Simulation summary

Task: estimate the DFT-r2SCAN result for Ca2Rh4GeAs3 [P-4m2].
Answer: Ca 3d projected DOS at the Fermi level (states/eV per Ca atom) 0.26, Rh 4d projected DOS at the Fermi level (states/eV per Rh atom) 0.47, Ge 4s projected DOS at the Fermi level (states/eV per Ge atom) 0.042, Ge 4p projected DOS at the Fermi level (states/eV per Ge atom) 0.35, As 4s projected DOS at the Fermi level (states/eV per As atom) 0.020 and As 4p projected DOS at the Fermi level (states/eV per As atom) 0.30

Task: estimate the DFT-r2SCAN result for DyMgPd [P-62m, No. 189].
Answer: imaginary dielectric function ε_2 (interband only) at 3 eV 7.9 and imaginary dielectric function ε_2 (interband only) at 5 eV 5.0